Calculated properties

SiMe3(NMe2) adsorbed on amorphous InGaZnO4 with 6.9 OH per nm², coverage 0.86 per nm², intact by rev-vdW-DF2//r²SCAN+rVV10 (remark: not checked against measurements; one small patch, and a learned potential made the glass; the surface is metastable, as it has a lower form) → binding energy to the surface (negative if bound) -0.88 eV
SiH3Me adsorbed on bare Cu(111), coverage 1.14 per nm², intact by vdW-DF2 (remark: the same calculation in r2SCAN+rVV10 missed its lab check) → binding energy to the surface (negative if bound) -0.25 eV
SiMe3(NEt2) adsorbed on dried amorphous SiO2, with strained, exposed Si and 1.4 free OH per nm², coverage 0.69 per nm², intact by RPBE-D3//r²SCAN+rVV10 (remark: the same calculation in r2SCAN+rVV10 missed its lab check; one small patch, and a learned potential made the glass; the surface is metastable, as it has a lower form) → binding energy to the surface (negative if bound) -1.49 eV
CH3CH2CH2CH3* on Al/Sc-terminated Al3Sc(111) by r²SCAN+rVV10//rev-vdW-DF2 (remark: the same calculation in rev-vdW-DF2 missed its lab check) → ΔE_ads (negative for stable adsorption) -0.43 eV, E_form using CH4 gas and H2 gas as references 1.79 eV
MoO2Cl2 adsorbed on fluorinated wurtzite ZnO(10-10), with 11.9 F per nm², coverage 0.75 per nm², intact by RPBE-D3//r²SCAN+rVV10 (remark: not checked against measurements; partly dissociated, with a bond stretched by over 18%; the surface is metastable, as it has a lower form; at best metastable, as a reacted form is lower in r2SCAN+rVV10; a bond of the surface opens) → binding energy to the surface (negative if bound) -0.22 eV
CH3N(CH3)CH2CHNCH3 adsorbed on Si-terminated CoSi2(111) by optB88-vdW//rev-vdW-DF2 (remark: the same calculation in rev-vdW-DF2 missed its lab check) → ΔE_ads (negative for stable adsorption) -2.04 eV, formation energy relative to CH4(g), NH3(g) and H2(g) 3.89 eV
SiI4 adsorbed on TiN(111) with a full monolayer of NH at the next N lattice sites, coverage 1.08 per nm², intact by r²SCAN+rVV10 (remark: not checked against measurements; an idealized termination) → binding energy to the surface (negative if bound) -0.80 eV
AlHMe2 adsorbed on amorphous Al2O3 with 7.2 OH per nm², coverage 0.90 per nm², intact by rev-vdW-DF2//r²SCAN+rVV10 (remark: not checked against measurements; one small patch, and a learned potential made the glass; counts from the monomer, though the vapour can be largely dimers; the surface is metastable, as it has a lower form; a bond of the surface opens) → binding energy to the surface (negative if bound) -1.83 eV
MoF5 on F-precovered Mo(110) (7.1 F/nm²), 1.12 nm² cell by optB88-vdW//rev-vdW-DF2 (remark: the same calculation in rev-vdW-DF2 missed its lab check on clean surfaces; the layer rearranges into a higher form than its reference, and a lower one may exist; it may split as it lands) → ΔE_ads (negative for stable adsorption) -3.32 eV
EtOH adsorbed on amorphous Si2N2O with 1.7 NH2, 3.4 OH and 3.4 NH per nm², coverage 0.85 per nm², intact by HSE06-D3//r²SCAN+rVV10 (remark: not checked against measurements; one small patch, and a learned potential made the glass; the surface is metastable, as it has a lower form) → binding energy to the surface (negative if bound) -0.93 eV
atomic S adsorbed on fluorinated monoclinic HfO2(-111), with 18.3 F per nm², coverage 0.76 per nm² by r²SCAN+rVV10 (remark: not checked against measurements; the surface is metastable, as it has a lower form; a bond of the surface opens) → binding energy to the surface (negative if bound) -1.10 eV
HF adsorbed on fluorinated bixbyite In2O3(111), with 10.1 F per nm², coverage 0.56 per nm², intact by RPBE-D3//r²SCAN+rVV10 (remark: not checked against measurements; one of several forms of this termination) → binding energy to the surface (negative if bound) -0.77 eV
AlH(N(CH3)2)2 adsorbed on Al-terminated γ-TiAl(110) by rev-vdW-DF2 (remark: this method missed its lab check) → ΔE_ads (negative for stable adsorption) -2.86 eV, ΔE_f [Al(s), CH4(g), NH3(g), H2(g) reference] 0.79 eV
adsorbed NH3 on clean ZrN(100), coverage 0.73 per nm², intact by r²SCAN+rVV10 (remark: this method missed its lab check; the program warned about an electronic state) → binding energy to the surface (negative if bound) -1.02 eV
Ni(tmeda)Cl2 adsorbed on Al/Ni-terminated NiAl(110), tmeda: tetramethylethylenediamine by RPBE//rev-vdW-DF2 (remark: the same calculation in rev-vdW-DF2 missed its lab check; may be bound too weakly, as this method favours another spin) → ΔE_ads (negative for stable adsorption) -0.08 eV, E_form (ref. Ni(s), CH4(g), NH3(g), HCl(g), H2(g)) 6.76 eV
MgCp2 adsorbed on hydroxylated monoclinic ZrO2(-111), with 4.5 bridging OH per nm², coverage 0.75 per nm², intact by HSE06-D3//r²SCAN+rVV10 (remark: not checked against measurements; partly dissociated, with a bond stretched by over 18%; a bond of the surface opens) → binding energy to the surface (negative if bound) -2.02 eV
AlH(CH3)2 adsorbed on Al-terminated θ-CuAl2(001) precovered with 21.9 Cu per nm², 1.46 nm² cell by optB88-vdW//rev-vdW-DF2 (remark: the same calculation in rev-vdW-DF2 missed its lab check on clean surfaces; the surface itself rearranges; the layer rearranges into a lower form than its reference; it may split as it lands; the layer has a lower arrangement that the search missed; the layer is metastable) → ΔE_ads (negative for stable adsorption) -2.29 eV, adsorption energy penalty vs. the clean surface (positive = weaker binding) -0.72 eV
imidazole adsorbed on Si(100)-(2×1), with one Cl on each dimer atom, coverage 0.85 per nm², intact by ωB97M-V//r²SCAN+rVV10 (remark: not checked against measurements; a bond of the surface opens) → binding energy to the surface (negative if bound) -0.68 eV
TiBr4 on H-covered Ru(0001) (θ_H = 1 ML, fcc hollows), coverage 0.99 per nm², intact by rev-vdW-DF2 (remark: not checked against measurements) → binding energy to the surface (negative if bound) -0.48 eV
N2 adsorbate on NH2/NH-terminated β-Si3N4(0001) (6.0 NH2 nm⁻², 6.0 NH nm⁻²), coverage 0.67 per nm², intact by RPBE-D3//r²SCAN+rVV10 (remark: not checked against measurements) → binding energy to the surface (negative if bound) -0.14 eV
SiH3N(CH3)2 adsorbed on Si-terminated IrSi(011) (axes b < a < c) by rev-vdW-DF2 (remark: this method missed its lab check; a pose with a barely broken bond is lower; some starts fell apart, so it may be short-lived) → ΔE_ads (negative for stable adsorption) -1.49 eV, E_form using CH4, NH3, SiH4 and H2 gases as references 0.13 eV
1,3-dimethylimidazol-2-ylidene adsorbed on bare β-Mo2N(001), coverage 0.69 per nm², intact by r²SCAN+rVV10 (remark: this method missed its lab check; the surface is metastable, as it has a lower form) → binding energy to the surface (negative if bound) -2.79 eV
HCHO adsorbed on Si-terminated MnP-type RhSi(011) (axes b < a < c) by r²SCAN+rVV10//rev-vdW-DF2 (remark: the same calculation in rev-vdW-DF2 missed its lab check) → ΔE_ads (negative for stable adsorption) -1.86 eV, formation energy relative to CH4(g), H2O(g) and H2(g) 0.75 eV
SiH4 adsorbed on the Si-precovered (2.6 nm⁻²), Ni/Si-terminated (111) surface of NiSi, 1.16 nm² cell by r²SCAN+rVV10//rev-vdW-DF2 (remark: the same calculation in rev-vdW-DF2 missed its lab check on clean surfaces) → ΔE_ads (negative for stable adsorption) -0.23 eV, adsorption energy penalty vs. the clean surface (positive = weaker binding) 0.06 eV
SiCl4 on an otherwise clean Al(111) surface, coverage 0.91 per nm², intact by rev-vdW-DF2 (remark: the same calculation in r2SCAN+rVV10 missed its lab check; at best metastable, as a reacted form is lower in r2SCAN+rVV10) → binding energy to the surface (negative if bound) -0.38 eV
AlMe3 adsorbed on GaN(0001), with NH2 on three in four of the top Ga atoms and NH3 on the rest, coverage 0.95 per nm², intact by RPA@PBEsol//r²SCAN+rVV10 (remark: not checked against measurements; the slab has an unscreened polarization field; counts from the monomer, though the vapour can be largely dimers) → binding energy to the surface (negative if bound) -0.88 eV
SiCl4 on AlN(0001) with the top Al atoms 75% NH2- and 25% NH3-covered, coverage 1.00 per nm², intact by ωB97M-V//r²SCAN+rVV10 (remark: not checked against measurements; the slab has an unscreened polarization field; at best metastable, as a reacted form is lower in r2SCAN+rVV10) → binding energy to the surface (negative if bound) -0.44 eV
HNEt2 adsorbed on bare Rh(111), coverage 1.01 per nm², intact by rev-vdW-DF2 (remark: the same calculation in r2SCAN+rVV10 missed its lab check) → binding energy to the surface (negative if bound) -1.45 eV
H2S on the 2×1 Ge(100) surface, each dimer half OH- and half H-terminated, with the OH ends all on one side of the row, coverage 0.78 per nm², intact by r²SCAN+rVV10 (remark: not checked against measurements) → binding energy to the surface (negative if bound) -0.46 eV
atomic Cl adsorbed on Si-terminated C54-TiSi2(111) precovered with 17.6 Si per nm², 1.36 nm² cell by optB88-vdW//rev-vdW-DF2 (remark: the same calculation in rev-vdW-DF2 missed its lab check on clean surfaces; the surface itself rearranges; the layer rearranges into a lower form than its reference; the layer has a lower arrangement that the search missed; the search may have missed a lower arrangement of the layer) → ΔE_ads (negative for stable adsorption) -4.04 eV, adsorption energy penalty vs. the clean surface (positive = weaker binding) -0.79 eV
adsorbed NH3 on clean GaP(110), coverage 0.80 per nm², intact by HSE06-D3//r²SCAN+rVV10 (remark: the same calculation in r2SCAN+rVV10 missed its lab check) → binding energy to the surface (negative if bound) -1.48 eV
Cl2 on hydroxyl-covered rutile SnO2 (110) with μ1-OH and bridging OH densities of 4.7 and 4.7 nm⁻², respectively, coverage 0.78 per nm², intact by r²SCAN+rVV10 (remark: not checked against measurements; depends on the slab's thickness) → binding energy to the surface (negative if bound) -0.42 eV